DFT results

Calculations on InAs (F-43m) with Zn on 1.56% of the In sites (2.8×10²⁰ cm⁻³) (periodic array of neutral dopants, at the undoped r2SCAN+rVV10 lattice, no spin-orbit coupling) with LAK on r²SCAN geometries (remark: not checked against measurements) yield a valence-band shift ΔE_v relative to the undoped crystal, aligned at the host cores of 0.035 eV, a spectral weight P_Km(k) of the valence band edge state of 98 %, a Zn contribution to the valence band maximum of 0.9 %, a doping-induced conduction band edge shift (aligned at the host cores) of 0.026 eV, an unfolded spectral weight of the conduction band minimum of 100 % and a Zn character of the CBM of 0.6 %.

With TASK on r²SCAN geometries, we obtain for bulk Si (Fd-3m) containing Sn_Si defects at a site fraction of 0.781% (3.9×10²⁰ cm⁻³) (neutral dopants on a regular lattice, r2SCAN cell of the dopant-free crystal, SOC off) (remark: not checked against measurements) a valence-band shift ΔE_v relative to the undoped crystal, aligned at the host cores of 0.022 eV, a spectral weight P_Km(k) of the valence band edge state of 98 %, a Sn contribution to the valence band maximum of 2.6 %, a doping-induced conduction band edge shift (aligned at the host cores) of 0.000 eV, an unfolded spectral weight of the conduction band minimum of 99 % and a Sn character of the CBM of 1.0 %.

With LAK on r²SCAN geometries, we obtain for Si3Ge (P-4m2) with Al on 2.08% of the Ge sites (2.5×10²⁰ cm⁻³) (ordered alloy, periodic array of neutral dopants, at the undoped r2SCAN lattice, no spin-orbit coupling) (remark: not checked against measurements) a valence-band shift ΔE_v relative to the undoped crystal, aligned at the host cores of 0.060 eV, a spectral weight P_Km(k) of the valence band edge state of 91 %, an Al contribution to the valence band maximum of 1.9 %, a doping-induced conduction band edge shift (aligned at the host cores) of 0.026 eV, an unfolded spectral weight of the conduction band minimum of 99 % and an Al character of the CBM of 0.4 %.

Calculations on ZnO (P63mc) with Ga on 2.08% of the Zn sites (8.8×10²⁰ cm⁻³) (periodic array of neutral dopants, at the undoped r2SCAN lattice, no spin-orbit coupling) with LAK on r²SCAN geometries (remark: not checked against measurements) yield a valence-band shift ΔE_v relative to the undoped crystal, aligned at the host cores of -0.027 eV, a spectral weight P_Km(k) of the valence band edge state of 94 %, a Ga contribution to the valence band maximum of 0.1 %, a doping-induced conduction band edge shift (aligned at the host cores) of -0.063 eV, an unfolded spectral weight of the conduction band minimum of 99 % and a Ga character of the CBM of 1.9 %.

With LAK on r²SCAN+rVV10 geometries, we obtain for Br-substituted 2H-MoSe2 (P63/mmc, 6.25% of the Se sublattice, 2.0×10²¹ dopants/cm³) (neutral dopants periodically arranged in the layered bulk, cell fixed to the undoped r2SCAN+rVV10 one, spin-orbit interaction omitted) (remark: not checked against measurements; its carriers are neither clearly free nor bound) a valence-band shift ΔE_v relative to the undoped crystal, aligned at the host cores of -0.067 eV, a spectral weight P_Km(k) of the valence band edge state of 96 %, a Br contribution to the valence band maximum of 0.4 % and a valence band edge spin splitting (minority minus majority) of 0.101 eV.

With r²SCAN on r²SCAN+rVV10 geometries, we obtain for Cl-substituted 2H-MoSe2 (P63/mmc, 6.25% of the Se sublattice, 2.0×10²¹ dopants/cm³) (neutral dopants periodically arranged in the layered bulk, cell fixed to the undoped r2SCAN+rVV10 one, spin-orbit interaction omitted) (remark: not checked against measurements) a valence-band shift ΔE_v relative to the undoped crystal, aligned at the host cores of -0.061 eV, a spectral weight P_Km(k) of the valence band edge state of 97 %, a Cl contribution to the valence band maximum of 0.5 %, a valence band edge spin splitting (minority minus majority) of 0.078 eV, a doping-induced conduction band edge shift (aligned at the host cores) of -0.069 eV and an unfolded spectral weight of the conduction band minimum of 74 %.

With LAK on r²SCAN geometries, we obtain for monoclinic β-Ga2O3 (C2/m) with 2.5% of the Ga atoms replaced by Ce (9.5×10²⁰ cm⁻³) (charge-neutral periodic doping, site bonded to 6 oxygen atoms, cell fixed to the undoped r2SCAN lattice, no spin-orbit interaction) (remark: not checked against measurements; dopant states pin the Fermi level, so the carrier count is an estimate) a valence-band shift ΔE_v relative to the undoped crystal, aligned at the host cores of -0.003 eV, a spectral weight P_Km(k) of the valence band edge state of 91 %, a Ce contribution to the valence band maximum of 0.4 %, a valence band edge spin splitting (minority minus majority) of 0.000 eV, a doping-induced conduction band edge shift (aligned at the host cores) of 0.105 eV and an unfolded spectral weight of the conduction band minimum of 94 %.

Calculations on SiGe (F-43m) with 6.25% of the Ge atoms replaced by B (1.5×10²¹ cm⁻³) (ordered alloy, periodically repeated neutral dopants, lattice constants fixed at the undoped r2SCAN values, no SOC) with LAK on r²SCAN geometries (remark: not checked against measurements) yield a valence-band shift ΔE_v relative to the undoped crystal, aligned at the host cores of 0.124 eV, a spectral weight P_Km(k) of the valence band edge state of 98 %, a B contribution to the valence band maximum of 3.3 %, a doping-induced conduction band edge shift (aligned at the host cores) of 0.090 eV, an unfolded spectral weight of the conduction band minimum of 97 % and a B character of the CBM of 0.7 %.

With LAK on r²SCAN+rVV10 geometries, we obtain for Nb-substituted 2H-MoTe2 (P63/mmc, 12.5% of the Mo sublattice, 1.6×10²¹ dopants/cm³) (neutral dopants periodically arranged in the layered bulk, cell fixed to the undoped r2SCAN+rVV10 one, spin-orbit interaction omitted) (remark: not checked against measurements) a valence-band shift ΔE_v relative to the undoped crystal, aligned at the host cores of 0.142 eV, a spectral weight P_Km(k) of the valence band edge state of 94 %, a Nb contribution to the valence band maximum of 8.4 %, a valence band edge spin splitting (minority minus majority) of 0.023 eV, a doping-induced conduction band edge shift (aligned at the host cores) of 0.080 eV and an unfolded spectral weight of the conduction band minimum of 94 %.

Calculations on bulk Ge (Fd-3m) containing Sn_Ge defects at a site fraction of 0.781% (3.4×10²⁰ cm⁻³) (periodic charge-neutral doping, pristine r2SCAN lattice constants, SOC not included, using the L-valley conduction band edge) with r2SCAN (remark: not checked against measurements) yield a valence-band shift ΔE_v relative to the undoped crystal, aligned at the host cores of 0.011 eV, a spectral weight P_Km(k) of the valence band edge state of 99 %, a Sn contribution to the valence band maximum of 1.3 %, a doping-induced conduction band edge shift (aligned at the host cores) of 0.008 eV, an unfolded spectral weight of the conduction band minimum of 99 % and a Sn character of the CBM of 0.5 %.

Calculations on 3C-SiC (space group F-43m) with 0.926% of the C atoms replaced by N (4.5×10²⁰ cm⁻³) (neutral dopants on a regular lattice, r2SCAN cell of the dopant-free crystal, SOC off) with TASK on r²SCAN geometries (remark: not checked against measurements) yield a valence-band shift ΔE_v relative to the undoped crystal, aligned at the host cores of -0.019 eV, a spectral weight P_Km(k) of the valence band edge state of 98 %, a N contribution to the valence band maximum of 0.2 %, a doping-induced conduction band edge shift (aligned at the host cores) of -0.036 eV, an unfolded spectral weight of the conduction band minimum of 99 % and a N character of the CBM of 0.5 %.

With LAK on r²SCAN geometries, we obtain for the Ia-3 phase of In2O3 with hafnium incorporated at 3.12% of its indium sites (9.5×10²⁰ dopants per cm³) (ordered array of neutral impurities, 6 nearest-neighbor O, pure host's r2SCAN lattice, local symmetry 2, spin-orbit coupling neglected) (remark: not checked against measurements; another form is close in energy, and other methods may prefer it) a valence-band shift ΔE_v relative to the undoped crystal, aligned at the host cores of -0.048 eV, a spectral weight P_Km(k) of the valence band edge state of 94 %, a Hf contribution to the valence band maximum of 0.1 %, a doping-induced conduction band edge shift (aligned at the host cores) of 0.037 eV, an unfolded spectral weight of the conduction band minimum of 99 % and a Hf character of the CBM of 0.8 %.